First-principles data

[DFT-LDA] Zr3GeO8 [I-42m, No. 121], point defect Ti_Zr (4-fold site), 1-in-6 replacement (remark: doubtful: it includes the strain energy of another functional's geometry): substitution energy = 1.56 eV